When AgHg2AlTe4 (space group I-42m) is calculated with DFT (r2SCAN), the volume is 33.0 Å³ per atom.
When ordered Pt2AgSe1.5S1.5 (space group P3m1) is calculated with DFT (PBEsol), the volume is 18.9 Å³ per atom.